Computed values

## free-standing (001) slab of polar orthorhombic (Pca21) ZrO2 with 6 cation layers, 27 Å² surface cell, each face with 1 O replaced at 2 Cl per O, polar along [001], faces identified by polarization as cut
r2SCAN+rVV10 results
remark: not checked against measurements; the film left that phase as it relaxed, and what it became depends on the search
excess normal force per unit width per face along the 5.06 Å cell edge (positive in tension): -5.22 N/m
excess stress per surface transverse to the 5.06 Å cell edge (positive values tensile): -2.04 N/m
magnitude of the excess shear stress per face along the 5.06 Å cell edge: 1.44 N/m